Calculated properties

ilmenite-type ZnGeO3 (R-3), start: r²SCAN, carriers: electrons / G0W0 from r2SCAN / electron mass by G0W0, in the lightest direction 0.26 mₑ / electron mass by G0W0, in the heaviest direction 0.28 mₑ / assured density-of-states mass of the electrons by G0W0 0.26 mₑ / complexity factor of the electrons by G0W0 1 / assured complexity factor of the electrons by G0W0 1
BeGeN2 (Pna2_1, no. 33) / DD-r2SCANH with spin-orbit coupling / excess of the least direct gap over the band gap by DD-r2SCANH 0.00 eV
Mg4Te3Se (Pmm2) / HSE06+D3 / theoretical band gap 3.0 eV
Cs2SrCl4 (I4/mmm) / HSE06 / theoretical band gap 6.2 eV
Mg4O16PbTi5 (Cm, no. 8) / r2SCANh / volume 11 Å³ per atom
Th2AuGa3 (P-6m2) / r2SCAN / volume 23 Å³ per atom
Pt4Si4Y3(100) surface (Immm, no. 71) / r2SCAN / work function 3.9 eV
Ca2Ni3O8 (C2/m), face: (1 0 0) / r2SCAN+U / mean surface energy of the equilibrium shape 1.23 J/m² / share of the equilibrium shape on its main form of face 37 % / flatness of the equilibrium shape 1.19 / elongation of the equilibrium shape 1.14 / sphericity of the equilibrium shape 0.92 / formation energy of a 5 nm particle -1.480 eV per atom
calcium magnesium orthosilicate olivine, Cl substituting for O (Cl_O) / the study of a defect in HSE06 (with r2SCAN's lattice and size correction) / defect's donor level by HSE06, below the conduction-band bottom 1.54 eV / defect's acceptor level by HSE06, above the valence-band top 5.15 eV / defect's deepest level by HSE06, from the nearer band edge 1.54 eV
ThZn12(001) surface (I4/mmm, no. 139) / r2SCAN / work function 4.1 eV
La4MgMo2O12 (P-1, no. 2), element: O / r2SCAN+U / energy of a vacancy of O in a face 4.41 eV
Al3Cu2Sr (Cmcm, no. 63) / r2SCAN / magnetic moment 0.0 μB per atom
O6Sn3W (P-1, no. 2) / HSE06 / magnetic moment 0.0 μB per atom
Ag2PtTm3 (P-3m1, no. 164) / r2SCAN+rVV10 / shear modulus 39 GPa / Young's modulus 104 GPa
Cu3Mg2Os(20-25) surface (R-3m, no. 166) / r2SCAN / surface energy 1.6 J/m²
AuFePd2 (P4/mmm, no. 123) / r2SCAN / formation energy -0.2 eV per atom
Al7InO48Si16 (P1, no. 1) / HSE06 / theoretical band gap with spin-orbit coupling 5.44 eV
Nb4Mo3Ru (Pmmm) / r2SCAN / shear modulus 94 GPa / Young's modulus 249 GPa
Cs2SnTe4Zn (I-42m, no. 121) / HSE06 / formation energy -0.8 eV per atom
AgMoO6P (P2_1/c, no. 14) / HSE06 / theoretical band gap 3.4 eV
Sb3Te2 (P-3m1, no. 164) / r2SCAN / volume 33 Å³ per atom
InNa5S4(10-1) surface (P2_1/m, no. 11) / r2SCAN / ionization energy 4.4 eV
SnTaO3 (C2), interstitial As / a hydrogen-like model (on r2SCAN's band mass) (remark: a hydrogen-like estimate) / defect's donor level, below the conduction-band bottom 0.00 eV / defect's deepest level, from the nearer band edge 0.01 eV
Pb3S4Sr(01-15) surface (R-3m, no. 166) / r2SCAN+rVV10 / surface energy 0.5 J/m²